Simulation summary

## gaseous InMe(dmp), name: (3-dimethylaminopropyl)(methyl)indium
ωB97M-V//ωB97X-D3(BJ) results
In 5p share of the extra electron's orbital in the relaxed anion: 39 %
In 5s share of the extra electron's orbital in the relaxed anion: 30 %
C 2p share of the extra electron's orbital in the relaxed anion: 19 %
H 1s share of the extra electron's orbital in the relaxed anion: 4 %
C 2s share of the extra electron's orbital in the relaxed anion: 4 %
share of the extra electron's orbital in the relaxed anion that lies outside the free atoms' occupied shells: 5 %

## gaseous InH(NEtMe), name: (ethylmethylamido)hydridoindium
ωB97M-V//ωB97X-D3(BJ) results
In 5p share of the extra electron's orbital in the relaxed anion: 44 %
In 5s share of the extra electron's orbital in the relaxed anion: 31 %
H 1s share of the extra electron's orbital in the relaxed anion: 17 %
root-mean-square radius of the extra electron's orbital in the relaxed anion: 2.1 Å

## gaseous In(allyl)3, name: tris(allyl)indium
ωB97M-V//ωB97X-D3(BJ) results
In 5p share of the extra electron's orbital in the relaxed anion: 51 %
C 2p share of the extra electron's orbital in the relaxed anion: 24 %
In 5s share of the extra electron's orbital in the relaxed anion: 17 %
root-mean-square radius of the extra electron's orbital in the relaxed anion: 2.5 Å

## gaseous InMe2(NiPr2), name: (diisopropylamido)dimethylindium
ωB97M-V//ωB97X-D3(BJ) results
In 5p share of the extra electron's orbital in the relaxed anion: 43 %
In 5s share of the extra electron's orbital in the relaxed anion: 21 %
C 2p share of the extra electron's orbital in the relaxed anion: 11 %
N 2p share of the extra electron's orbital in the relaxed anion: 8 %
H 1s share of the extra electron's orbital in the relaxed anion: 4 %
share of the extra electron's orbital in the relaxed anion that lies outside the free atoms' occupied shells: 9 %